Compound & Symmetry & System & Method & Remark & Result \\
\hline
(Zn, Si) co-doped layered hexagonal AlN with 16.7% Zn and 16.7% Si on the cation sites, layers held flat & - & epitaxially strained to the (0001) plane of the wurtzite phase at -3% biaxial strain, single Al$_{32}$Zn$_{8}$Si$_{8}$N$_{48}$ SQS & r2SCAN+rVV10 & not checked against measurements & a 3.005 angstrom; c-axis lattice parameter 5.123 angstrom \\
fourth intermediate in the aqueous cleavage of the Si-N bond of SiF3-NHSi(CH3)3 (a cluster model of SiCN) by H3PO4 & - & 3 further explicit waters, etchant at 1 mol/L, associative path; at this point: adduct & B3LYP-D4/C-PCM & - & Si–N_LG distance (LG: leaving group) 1.929 angstrom \\
SiOₓ glass (x = 1.5, simulated as Si$_{44}$O$_{66}$) & - & one N2 molecule, at one cell's bottleneck, in a ring of 7 Si and 7 O atoms, centred 2.27 Å from the nearest atom of the undisturbed glass, closest contact N to O 2.54 Å & PBE0-D3(BJ) on r2SCAN+rVV10 geometries & not checked against measurements; the glass is a bond-switching model; a lower site may be missing; the top is approximate, as no saddle converged & overall diffusion barrier along the optimal minimum-energy path (MEP) through the glass, referenced to the lowest-energy site 1.30 eV \\
hydrogen-covered AlN(000-1) & - & reaction InCH3(g) + H* → InH(CH3)* (insertion in a surface bond) at a surface N atom, H on three of every four top atoms, 1.00 nm² cell & transition-state theory on rev-vdW-DF2//r2SCAN+rVV10 & not checked against measurements & log10 of the barrier-crossing rate in s⁻¹ per vacant site from the gas phase at 1100 °C and 1 Torr 1.3; log10 of the barrier-crossing rate in s⁻¹ per vacant site from the gas phase at 1350 °C and 1 Torr 1.6; log10 of the barrier-crossing rate in s⁻¹ per vacant site from the gas phase at 1600 °C and 1 Torr 1.9; log10(k$_{f}$/s⁻¹) at 1100 °C starting from the adsorbed pre-reaction complex 8.3; log10(k$_{f}$/s⁻¹) at 1350 °C starting from the adsorbed pre-reaction complex 9.1; log10(k$_{f}$/s⁻¹) at 1600 °C starting from the adsorbed pre-reaction complex 9.7 \\
monoclinic ZrO$_{2}$ (P21/c) & - & lattice-matched to the polar phase's (011) plane under -2% biaxial strain, in its own preferred orientation by energy & r2SCAN & not checked against measurements & relative energy with respect to the ferroelectric Pca2_1 film -48.4 meV per formula unit \\
Si(100)-(2×1) passivated with one F per dimer atom (two per dimer) & - & etch step (*Si)SiF3 + Cl(g) → *Si• + SiClF3(g) (Cl• breaking the last Si-Si back bond; once the site has reacted with 2 F2), surface area of 1.18 nm² per cell & transition-state theory on HSE06-D3(BJ)//r2SCAN+rVV10 & this method missed its lab check on barriers; a barrierless path may exist; its electronic state is in doubt; semilocal DFT tends to lower or remove radicals' barriers & log10 of the rate coefficient in s⁻¹ for crossing the activation barrier from the adsorbed state, 25 °C 5.7 \\
reaction Rh(acac)(cod)* → Rh(CH3C(O)CHC(CH2)O)(cod)* + H* on Rh(211) precovered with 1.1 acac per nm² & - & 1.78 nm² cell, acac: acetylacetonate, cod: 1,5-cyclooctadiene & harmonic transition-state theory on RPBE//rev-vdW-DF2 & may be too fast, as any rise to the separated fragments isn't counted & log10 of the reactive sticking coefficient at 300 °C, neglecting site blocking by the layer -12.7 \\
clean (111) surface of copper & - & band of the bend of CH bonded to two C and Cu (mixed with the bend of CH bonded to two C; the 3rd highest in wavenumber of 8 such; 2 modes per cell) at the reacting site after the step RuCp2 → Ru(C5H5)* + C5H5*, in-plane cell area of 0.9 nm² & PBEsol & such values missed their lab check in r2SCAN+rVV10; the product may have lower forms & intensity-weighted centroid of the harmonic frequencies 1016 cm⁻¹ \\
adlayer of CHC on the Al-terminated (110) surface of D0₂₃-type ZrAl$_{3}$ & - & in-plane cell area 1.47 nm² & rev-vdW-DF2 & not checked against measurements; the surface itself rearranges; may be far too high, as forms that rebuild the surface were set aside & adsorbate formation energy averaged over the layer, 12.2 nm⁻², with chemical potentials set by CH$_{4}$(g) and H$_{2}$(g) 3.69 eV \\
amorphous mixed oxide of indium, gallium and zinc in the atomic proportions 3:2:1 & - & O atom (bonded to 3 In and 1 Zn; 3.72 Å from the defect) at an O vacancy (charge 0; the missing O was bonded to 2 In and 1 Ga; nearest metals In at 1.5 Å, In at 1.8 Å, Ga at 2.2 Å, In at 3.6 Å and Ga at 3.7 Å) & r2SCAN & such values missed their lab check; a learned potential made the glass; the structure isn't a minimum in HSE06 & ¹⁷O NMR quadrupolar coupling parameter C_Q 3.46 MHz; quadrupole asymmetry parameter η 0.46 \\
gaseous Pt(CO)2(NMe3)⁻ & - & doublet, in loosely held pieces, anion of: dicarbonyl(trimethylamine)platinum & ωB97X-D3(BJ) & - & E$_{ZPE}$ 3.703 eV \\
short-circuited W(110)/Pca2_1-Hf$_{0.5}$Zr$_{0.5}$O$_{2}$(001)/W(110) heterostructure & - & 8 cation planes thick, ordered alloy, bcc W strained to fit the film, abrupt single-domain model, polarization counted from cubic fluorite, with Mo in place of the metal of the electrode's first plane at its top interface, polarized toward the top interface, at the interface that the polarization points away from & r2SCAN+rVV10 & not checked against measurements & film–electrode spacing, measured from the outermost cations to the first electrode plane 2.79 angstrom; interface-plane rumpling on the electrode side 0.23 angstrom; areal Bader charge density of the nearer half of the electrode 3.21 e/nm²; mean O Bader charge (outermost O sites of the film) -1.26 e; Δz$_{max}$ of the film's O beyond its outermost cations 1.48 angstrom \\
Q³ α-cristobalite SiO$_{2}$(101) surface (4.9 SiOH nm⁻²) & - & band of the bend of OH bonded to Si (mixed with the Si-O stretch of OH bonded to Si; motion of the slab's own bonds; the lower in wavenumber of 2 such; 3 modes per cell) at the reacting site after the step B-O-H* + HfCl4 → B-O-HfCl3* + HCl (earlier: BCl3 binds at O-H and loses Cl as HCl, then H2O replaces the grafted group's Cl with OH, releasing HCl (twice)), in-plane cell area of 1.6 nm² & r2SCAN+rVV10 & such values missed their lab check in r2SCAN+rVV10; the product may have lower forms & intensity-weighted centroid of the harmonic frequencies 881 cm⁻¹ \\
gaseous SiHCl2Br & - & name: bromodichlorosilane & binary-encounter-Bethe (BEB) theory on G0W0 levels//ωB97X-D3(BJ) & this method missed its lab check & σ$_{max}$ (total electron-impact ionization) 13.9 Å² \\
*CH$_{3}$Br → *CH$_{3}$ + *Br over W(110) & - & - & rev-vdW-DF2 & not checked against measurements & surface reaction energy ΔE, each adsorbate in its own cell -2.37 eV \\
nitrogen vacancy near the Si$_{3}$N$_{4}$/Si(111) interface & - & a-Si$_{3}$N$_{4}$ side, 0.8 Å from interface 1, site with 3 Si nearest neighbors & HSE06 & one site in one model & net magnetic moment (spin only) in charge state -1 0.00 μ_B; closest Si–Si distance across the vacancy at charge -1 2.42 angstrom \\
bare hexagonal La2O3(0001) & - & band of the Hf-Cl stretch of Cl bonded to Hf and La (one mode per cell) at the reacting site after the step HfCl4 → HfCl3* + Cl*, 1.2 nm² cell & PBEsol & other bonds also changed, which the equation doesn't show; the product may have lower forms & ⟨d⟩ of the stretching bonds 2.434 angstrom \\
titanium silicide Ti$_{5}$Si$_{3}$ & P6$_{3}$/mcm & point defect Bi$_{\mathrm{Ti}}$, lowest-energy inequivalent site & RPBE on r2SCAN geometries & not checked against measurements & Bi impurity formation energy, referenced to bulk Bi and bulk Ti 3.38 eV \\
V_As near the In$_{0.5}$Al$_{0.5}$As/In$_{0.5}$Ga$_{0.5}$As(001) interface, with the In$_{0.5}$Al$_{0.5}$As pseudomorphic & - & 5.1 Å deep in In$_{0.5}$Al$_{0.5}$As from interface 1, site coordinated by 2 Al and 2 In & HISS & one site in one model; the same calculation in HSE06 missed its lab check & disproportionation energy U_eff for 2 D^q → D^(q+1) + D^(q−1), q = 0 -0.09 eV \\
amorphous InGaO_x (In/Ga = 3/1) & - & O atom (bonded to 4 In at 2.10 to 2.35 Å), sample 7, generated by quenching, no defect introduced & r2SCAN & such values missed their lab check; a learned potential made the glass & ¹⁷O NMR quadrupolar coupling parameter C_Q 2.78 MHz; quadrupole asymmetry parameter η 0.37 \\
step CH$_{3}$CH$_{2}$I* → C$_{2}$H$_{5}$* + I* on hfac-precovered Ir(111) (1.9 hfac/nm²) & - & 1.61 nm² cell, hfac: hexafluoroacetylacetonate & rev-vdW-DF2 & not checked against measurements & surface reaction energy ΔE, each adsorbate in its own cell -1.09 eV \\
the gas-phase ligand exchange TaH3F2 + SiH4 → TaH4F + SiH3F & - & - & transition-state theory with Eckart tunneling on CCSD(T)//ωB97X-D3(BJ) & not checked against measurements; its basis overbinds saddles with such heavy atoms, so the barrier is probably too low & common logarithm of the high-pressure limiting rate coefficient in cm³ molecule⁻¹ s⁻¹ at 100 °C -27.7; common logarithm of the high-pressure limiting rate coefficient in cm³ molecule⁻¹ s⁻¹ at 200 °C -24.7; common logarithm of the high-pressure limiting rate coefficient in cm³ molecule⁻¹ s⁻¹ at 300 °C -22.8; common logarithm of the high-pressure limiting rate coefficient in cm³ molecule⁻¹ s⁻¹ at 400 °C -21.4 \\
amorphous InGaO_x (In/Ga = 1/5) & - & O atom (bonded to 3 Ga; to 2 Ga without the defect; 2.53 Å from the defect) at interstitial H (charge -1; as H on metal; nearest metals Ga at 1.5 Å, In at 2.5 Å, Ga at 2.8 Å, Ga at 2.9 Å and Ga at 3.2 Å) & r2SCAN & such values missed their lab check; a learned potential made the glass; usually not the lowest form at this charge & ¹⁷O NMR quadrupolar coupling parameter C_Q 5.25 MHz; quadrupole asymmetry parameter η 0.51 \\
slab model of the tetragonal ZrO$_{2}$ (101) surface (P42/nmc, free-standing, 6 cation layers) & - & Miller indices based on a 3.6 × 3.6 × 5.2 Å unit cell, unpassivated, 2 Sm_Zr + 1 V_O per 45 Å² cell, Sm in the surface cation layer & LDA on r2SCAN+rVV10 geometries & the same calculation in r2SCAN+rVV10 missed its lab check; the doped film is only metastable with the dopants in the middle & energy of segregation from the centre of the film (negative if favourable) -0.560 eV per Sm \\